{"formula": "hydroxylated monoclinic ZrO2(-111), with 4.5 bridging OH per nm²", "case": "Zr atom (in C9H17N2O3Zr; bonded to 2 N and 3 C, and to 2 O of the surface) of the adsorbed product of the step O-Zr(C5H5)(NMe2)2* + O3 → O-Zr(NMe2)2(C5H5O3)* (earlier: ZrCp(NMe2)3 binds at O-H and loses NMe2 as HNMe2), coverage 0.75 per nm²", "xc": "r2SCAN+rVV10", "remark": "the product may have lower forms", "vertical position with respect to the top non-H surface atom prior to adsorption [Å]": 1.2}
{"formula": "hydroxylated (-111) face of monoclinic-phase HfO2 bearing 2.3 terminal and 2.3 bridging OH groups per square nanometer", "case": "surface Hf atom (bonded to 6 O, and to S of the adsorbate; 1.8 Å below the adsorbate-free surface's top heavy atom) beside intact adsorbed BuSH, coverage 0.76 per nm²", "xc": "r2SCAN on r2SCAN+rVV10 geometries", "Bader effective charge of hafnium in the ground state [e]": 2.62, "Q_Bader of Hf (final state, incl. core-hole charge) [e]": 2.73}
{"formula": "clean Si(001)-2×1 with one As atom at the nearest top-layer site of the same type, not bonded to the site", "case": "reaction GeH4(g) → GeH3* + H* (dissociative adsorption) at the two atoms of one dimer (bare Si and bare Si), 2.36 nm² cell", "xc": "transition-state theory on rev-vdW-DF2//r2SCAN+rVV10", "remark": "r2SCAN+rVV10 missed its lab check on barriers", "log10 of the number of barrier crossings per second per free site from the gas at 1 Torr, 400 °C": 2.4, "log10 of the number of barrier crossings per second per free site from the gas at 1 Torr, 600 °C": 2.6, "log10 of the number of barrier crossings per second per free site from the gas at 1 Torr, 800 °C": 2.7, "log10 of the number of barrier crossings per second per free site from the gas at 1 Torr, 1000 °C": 2.8, "log k (base 10, s⁻¹) referenced to the adsorbed state, T = 400 °C": 9.7, "log k (base 10, s⁻¹) referenced to the adsorbed state, T = 600 °C": 10.2}
{"formula": "scandium ruthenium silicide ScRuSi", "sg": "Pnma, no. 62", "case": "(011) top surface, current along [100], single crystal with fully diffuse surfaces", "xc": "r2SCAN + a Boltzmann size-effect model", "remark": "not checked against measurements; its bulk resistivity comes from a calculation that missed its lab check", "ρ_film (5 nm, 295 K) [μΩ cm]": 163, "ρ_film (10 nm, 295 K) [μΩ cm]": 147, "ρ_film (20 nm, 295 K) [μΩ cm]": 139}